DFT results

According to r2SCAN+rVV10, the reaction Si-N + HF → Si-F + H-N of one molecule with one Si-N bond in amorphous Si4O5N2 (at one 1.62 Å bond picked for a low transition state, with the attacked Si bonded to 4 N, and the leaving N to 2 Si at an angle of 142° to the bond) (remark: a learned potential made the glass) has a zero-point energy correction to the pre-reaction complex energy (relative to the free gas and the empty glass) of 0.07 eV.
According to r2SCAN+rVV10, the reaction Si-H + NH3 → Si-NH2 + H2 of one molecule with one Si-H bond in a-SiCN:H with 21 at.% H (modeled as Si46N32C26H28) (at a 1.48 Å scissile bond chosen as representative, where the attacked silicon has 1 H, 1 N and 2 C ligands and the leaving hydrogen binds 1 Si) (remark: the glass is a bond-switching model; this glass's gap and easiest reactions may be those of defects) has a zero-point energy correction to the pre-reaction complex energy (relative to the free gas and the empty glass) of 0.07 eV, a zero-point vibrational energy (ZPVE) correction to the saddle-point energy relative to the free molecule and the gas-free glass of -0.04 eV and a change in zero-point energy on reaction, from the free gas and the empty glass to the reacted glass and the free by-product of -0.16 eV.
At the r2SCAN+rVV10 level, the reaction Si-O + HF → Si-F + H-O of one molecule with one Si-O bond in amorphous organosilicate dielectric (SiCOH) averaging 0.67 methyl groups per silicon atom (simulated as Si27C18O45H54) (one site picked for a low-lying TS, d(Si–O) = 1.64 Å, ∠Si–O–Si = 127°, attacked Si bound to 3 O + 1 C, leaving O to 2 Si) (remark: the glass is a bond-switching model) shows a zero-point energy correction to the pre-reaction complex energy (relative to the free gas and the empty glass) of 0.07 eV, a zero-point vibrational energy (ZPVE) correction to the saddle-point energy relative to the free molecule and the gas-free glass of 0.01 eV and a ZPVE contribution to the reaction energy ΔE_r (w.r.t. the gas-phase reactant and guest-free glass) of 0.10 eV.
According to r2SCAN+rVV10, the reaction Si-H + HF → Si-F + H2 of one molecule with one Si-H bond in hydrogenated a-SiC containing 42 atom % H (Si40C44H60 supercell) (attack at Si with bonds of 1.49 Å to H and 1.86, 1.90 and 1.92 Å to C, leaving H attached to 1 Si, at one 1.49 Å bond selected for a low-energy TS) (remark: the glass is a bond-switching model) has a zero-point energy correction to the pre-reaction complex energy (relative to the free gas and the empty glass) of 0.05 eV, a zero-point vibrational energy (ZPVE) correction to the saddle-point energy relative to the free molecule and the gas-free glass of -0.03 eV and a change in zero-point energy on reaction, from the free gas and the empty glass to the reacted glass and the free by-product of -0.14 eV.
At the r2SCAN+rVV10 level, the reaction Ge-O + H2 → Ge-H + H-O of one molecule with one Ge-O bond in non-crystalline GeO2 (scission of a representative 1.75 Å bond, with 4 O around the attacked germanium and 2 Ge subtending 132° at the leaving oxygen) (remark: a learned potential made the glass) shows a zero-point energy correction to the pre-reaction complex energy (relative to the free gas and the empty glass) of 0.04 eV.
According to r2SCAN+rVV10, the reaction Si-O + H2O → Si-OH + H-O of one molecule with one Si-O bond in amorphous Hf2Si2O5N2 (at one 1.62 Å bond picked for a low transition state and for a low product, with the attacked Si bonded to 3 O and 1 N, and the leaving O to 2 Si at an angle of 132° to the bond) (remark: a learned potential made the glass; other bonds change too; includes a lasting rearrangement of the glass) has a zero-point energy correction to the pre-reaction complex energy (relative to the free gas and the empty glass) of 0.11 eV and a ZPVE contribution to the reaction energy ΔE_r (w.r.t. the gas-phase reactant and guest-free glass) of 0.10 eV.
According to r2SCAN+rVV10, the reaction Si-N + HF → Si-F + H-N of one molecule with one Si-N bond in amorphous Si2N2O (at one 1.75 Å bond picked as typical, with the attacked Si bonded to 4 N, and the leaving N to 3 Si at angles of 109° and 121° to the bond) (remark: a learned potential made the glass) has a zero-point energy correction to the pre-reaction complex energy (relative to the free gas and the empty glass) of 0.08 eV.
According to r2SCAN+rVV10, the reaction B-N + NH3 → B-NH2 + H-N of one molecule with one B-N bond in SiBCN glass (H atomic fraction 8%, model stoichiometry Si28B24N54C8H10) (one site selected for a low TS, d(B–N) = 1.48 Å, neighbors: 2 N + 1 C (attacked B), 2 B + 1 Si (leaving N), angles to the bond at N = 102°, 112°) (remark: the glass is a bond-switching model; this glass's gap and easiest reactions may be those of defects) has a zero-point energy correction to the pre-reaction complex energy (relative to the free gas and the empty glass) of 0.15 eV.
According to r2SCAN+rVV10, the reaction Si-N + H2O → Si-OH + H-N of one molecule with one Si-N bond in SiOCN glass (H atomic fraction 11%, model stoichiometry Si40O40N18C10H14) (single site picked for low TS energy, d(Si–N) = 1.73 Å, attacked Si coordination 2 O + 1 N + 1 C, leaving N coordination 3 Si, ∠Si–N–Si = 107° and 135° from that bond) (remark: the glass is a bond-switching model) has a zero-point energy correction to the pre-reaction complex energy (relative to the free gas and the empty glass) of 0.08 eV.
At the r2SCAN+rVV10 level, the reaction Si-OH + HF → Si-F + H2O of one molecule with one Si-OH bond in amorphous SiO2 with one OH group to six Si (modelled as Si36O75H6) (at one 1.62 Å bond picked for a low transition state, with the attacked Si bonded to 4 O, and the leaving O to 1 H and 1 Si at an angle of 122° to the bond) (remark: the glass is a bond-switching model; counted from a lower form of the glass) shows a zero-point energy correction to the pre-reaction complex energy (relative to the free gas and the empty glass) of 0.07 eV and a change in zero-point energy on reaction, from the free gas and the empty glass to the reacted glass and the free by-product of 0.01 eV.
At the r2SCAN+rVV10 level, the reaction Si-O + H2 → Si-H + H-O of one molecule with one Si-O bond in fluorosilicate glass (SiOF) with 7 atomic percent fluorine (model composition Si36F8O68) (single site selected for low E_TS, d(Si–O) = 1.62 Å, θ(Si–O–Si) = 135°, attacked Si bonded to 1 F + 3 O, leaving O to 2 Si) (remark: the glass is a bond-switching model) shows a zero-point energy correction to the pre-reaction complex energy (relative to the free gas and the empty glass) of 0.03 eV, a zero-point vibrational energy (ZPVE) correction to the saddle-point energy relative to the free molecule and the gas-free glass of 0.12 eV and a ZPVE contribution to the reaction energy ΔE_r (w.r.t. the gas-phase reactant and guest-free glass) of 0.24 eV.
According to r2SCAN+rVV10, the reaction P=O + HF → P(F)-OH of one molecule with one P=O bond in BPSG with an atomic ratio B:P:Si = 3:2:14 (modeled as Si28B6P4O75) (at one 1.45 Å bond picked as typical, with the attacked P bonded to O at 1.45, O at 1.57, O at 1.57 and O at 1.58 Å, and the double bond's O to P at 1.45 Å, the 1st of 2 such) (remark: the glass is a bond-switching model) has a zero-point energy correction to the pre-reaction complex energy (relative to the free gas and the empty glass) of 0.08 eV, a zero-point vibrational energy (ZPVE) correction to the saddle-point energy relative to the free molecule and the gas-free glass of 0.04 eV and a ZPVE contribution to the reaction energy ΔE_r (w.r.t. the gas-phase reactant and guest-free glass) of 0.13 eV.